Computed values

NbTaC₂ in R-3m, No. 166, (10-10) facet, 5.5-Å-thick slab | DFT (PBE) | E_vac − EF: 4.15 eV
TiHfSi₂ in Pmn2₁, No. 31, (100) facet, 7.4-Å-thick slab | AM05 | E_vac − EF: 3.73 eV